DFT results

PBEsol predicts that cubic Al1 Co1 Hf1 Ru1 (space group F-43m, no. 216) has a ΔEf of -0.67 eV/atom.